At the LAK level, MnBi2FeO6 (R-3) (remark: doubtful: it includes the strain energy of another functional's geometry) shows a formation energy of -1.6 eV per atom.